DFT results

Task: estimate the DFT (PBEsol) result for C1 Ni3 (space group P6322, #182) (keeping the Ni3N lattice).
Answer: mean distance to the nearest neighbour 1.867 Å and mean distance from the C site to its 6 nearest neighbours 1.867 Å

Q: What does DFT (PBEsol) give for Mo1 N3 Ti2 (space group I4/mmm, #139) (keeping the ZrTi2N3 lattice)?
A: The mean distance to the nearest neighbour is 2.152 Å and the mean distance from the Mo site to its 6 nearest neighbours is 2.186 Å.

Task: estimate the DFT (PBEsol) result for Ca3 O1 Pb1 (space group Pm-3m, #221) (keeping the Ba3PbO lattice).
Answer: mean distance to the nearest neighbour 2.930 Å and mean distance from the Ca site to its 2 nearest neighbours 2.705 Å

Q: What does DFT (PBEsol) give for Au1 Sn1 Y1 (space group P63mc, #186) (keeping the YAuGe lattice)?
A: The mean distance to the nearest neighbour is 2.719 Å and the mean distance from the Sn site to its 3 nearest neighbours is 2.640 Å.

Q: What does r2SCAN meta-GGA give for C1 Ge2 Si1 (space group P-4m2, #115) (under biaxial strain of +3% in the (001) plane, other dimensions fixed)?
A: The mean distance to the nearest neighbour is 2.195 Å, the shortest distance from Ge to its first shell of neighbours is 2.142 Å and the longest distance from Ge to its first shell of neighbours is 2.357 Å.

Task: estimate the DFT (PBEsol) result for Mg2 Sb2 Sr1 (space group P-3m1, #164) (keeping the CaMg2Sb2 lattice).
Answer: mean distance to the nearest neighbour 2.912 Å and mean distance from the Sr site to its 6 nearest neighbours 3.265 Å

Task: estimate the DFT (PBEsol) result for B1 In1 N2 (space group P-4m2, #115) (under biaxial strain of -3% in the (001) plane, other dimensions fixed).
Answer: mean distance to the nearest neighbour 1.739 Å, shortest distance from In to its first shell of neighbours 2.085 Å and longest distance from In to its first shell of neighbours 2.085 Å

Q: What does DFT (PBEsol) give for InScN2 (space group P-4m2) (on the lattice of InGaN2)?
A: The mean distance to the nearest neighbour is 2.036 Å and the mean distance from the Sc site to its 4 nearest neighbours is 2.019 Å.

Q: What does DFT (PBEsol) give for Ca1 Mg2 Sb2 (space group P-3m1, #164) (under biaxial strain of -1.5% in the (0001) plane, other dimensions fixed)?
A: The mean distance to the nearest neighbour is 2.888 Å, the shortest distance from Sb to its first shell of neighbours is 2.811 Å and the longest distance from Sb to its first shell of neighbours is 3.194 Å.

Task: estimate the DFT (PBEsol) result for Mo1 W2 (space group P-3m1, #164) (keeping the TiW2 lattice).
Answer: mean distance to the nearest neighbour 2.718 Å and mean distance from the Mo site to its 8 nearest neighbours 2.725 Å

Task: estimate the r2SCAN meta-GGA result for alpha-GeTe (space group R3m) (+2% biaxial strain in the (0001) plane, other dimensions held).
Answer: mean distance to the nearest neighbour 2.843 Å, shortest distance from Ge to its first shell of neighbours 2.843 Å and longest distance from Ge to its first shell of neighbours 3.348 Å

Q: What does r2SCAN meta-GGA give for Al2 Ti1 (space group Immm, #71) (keeping the Al2Cu lattice)?
A: The mean distance to the nearest neighbour is 2.681 Å and the mean distance from the Ti site to its 12 nearest neighbours is 2.727 Å.

Task: estimate the DFT (PBEsol) result for Mo2CAl (space group P-6m2) (on the lattice of Mo2CSi).
Answer: mean distance to the nearest neighbour 2.256 Å and mean distance from the Al site to its 6 nearest neighbours 2.590 Å

Task: estimate the r2SCAN meta-GGA result for TaRuRhCu (space group P4mm) (on the lattice of TaRuRhAl).
Answer: mean distance to the nearest neighbour 2.643 Å and mean distance from the Cu site to its 8 nearest neighbours 2.670 Å

Task: estimate the DFT (PBEsol) result for Ge1 O2 (space group P42/mnm, #136) (keeping the RuO2 lattice).
Answer: mean distance to the nearest neighbour 1.937 Å and mean distance from the Ge site to its 6 nearest neighbours 1.960 Å

Task: estimate the DFT (PBEsol) result for SrHgO2 (space group R-3m) (on the lattice of BaHgO2).
Answer: mean distance to the nearest neighbour 2.168 Å and mean distance from the Sr site to its 6 nearest neighbours 2.656 Å

Q: What does DFT (PBEsol) give for CaF2-type NiSi2 (uniaxially strained by -2.25% along [001], zero transverse strain)?
A: The mean distance to the nearest neighbour is 2.316 Å, the shortest distance from Si to its first shell of neighbours is 2.316 Å and the longest distance from Si to its first shell of neighbours is 2.316 Å.

Task: estimate the DFT (PBEsol) result for Hg1 Mg1 Se2 (space group P-4m2, #115) (keeping the MgCdSe2 lattice).
Answer: mean distance to the nearest neighbour 2.582 Å and mean distance from the Hg site to its 4 nearest neighbours 2.648 Å

Q: What does DFT (PBEsol) give for Cd1 Mg1 S2 (space group P3m1, #156) (uniaxially strained by +3% along [0001], zero transverse strain)?
A: The mean distance to the nearest neighbour is 2.497 Å, the shortest distance from Mg to its first shell of neighbours is 2.482 Å and the longest distance from Mg to its first shell of neighbours is 2.488 Å.

Q: What does DFT (PBEsol) give for ZrS (space group P4/nmm) (+4.5% shear strain between [100] and [001])?
A: The mean distance to the nearest neighbour is 2.580 Å, the shortest distance from Zr to its first shell of neighbours is 2.580 Å and the longest distance from Zr to its first shell of neighbours is 2.771 Å.

Task: estimate the DFT (PBEsol) result for δ-WN (keeping the WC lattice).
Answer: mean distance to the nearest neighbour 2.193 Å and mean distance from the N site to its 6 nearest neighbours 2.193 Å

Task: estimate the DFT (PBEsol) result for N2 Nb1 V1 (space group P-6m2, #187) (keeping the HfNbN2 lattice).
Answer: mean distance to the nearest neighbour 2.206 Å and mean distance from the V site to its 6 nearest neighbours 2.189 Å

Q: What does DFT (PBEsol) give for Al3 N2 P1 (space group P3m1, #156) (keeping the Ga3N2P lattice)?
A: The mean distance to the nearest neighbour is 1.993 Å and the mean distance from the Al site to its first shell of neighbours is 2.004 Å.

Q: What does DFT (PBEsol) give for Al2NP (space group Pmc21) (on the lattice of Ga2NP)?
A: The mean distance to the nearest neighbour is 2.050 Å and the mean distance from the Al site to its 2 nearest neighbours is 1.970 Å.

Task: estimate the DFT (PBEsol) result for sulvanite-type Cu3VSe4 (keeping the Cu3NbSe4 lattice).
Answer: mean distance to the nearest neighbour 2.370 Å and mean distance from the V site to its 4 nearest neighbours 2.351 Å

Q: What does DFT (PBEsol) give for CuBr (space group P63mc) (on the lattice of CuCl)?
A: The mean distance to the nearest neighbour is 2.279 Å and the mean distance from the Br site to its 4 nearest neighbours is 2.293 Å.

Q: What does r2SCAN meta-GGA give for Al1 Cu1 (space group P2/m, #10) (keeping the AgAl lattice)?
A: The mean distance to the nearest neighbour is 2.738 Å and the mean distance from the Cu site to its 12 nearest neighbours is 2.850 Å.

Task: estimate the DFT (PBEsol) result for C2 V1 (space group P6/mmm, #191) (keeping the VB2 lattice).
Answer: mean distance to the nearest neighbour 1.907 Å and mean distance from the C site to its 3 nearest neighbours 1.721 Å

Task: estimate the DFT (PBEsol) result for CaAlSiH (space group P3m1) (on the lattice of SrAlSiH).
Answer: mean distance to the nearest neighbour 2.124 Å and mean distance from the Ca site to its 3 nearest neighbours 2.470 Å

Task: estimate the rev-vdW-DF2 result for C (space group R-3m, #166) (under biaxial strain of +2.4% in the (0001) plane, other dimensions fixed).
Answer: mean distance to the nearest neighbour 1.457 Å, shortest distance from C to its first shell of neighbours 1.457 Å and longest distance from C to its first shell of neighbours 1.457 Å

Q: What does DFT (PBEsol) give for C1 Ga2 S1 (space group P63/mmc, #194) (keeping the Ti2CS lattice)?
A: The mean distance to the nearest neighbour is 2.218 Å and the mean distance from the Ga site to its 3 nearest neighbours is 2.124 Å.

Task: estimate the DFT (PBEsol) result for OsS2 (space group Pnnm) (on the lattice of FeS2).
Answer: mean distance to the nearest neighbour 2.139 Å and mean distance from the Os site to its 6 nearest neighbours 2.223 Å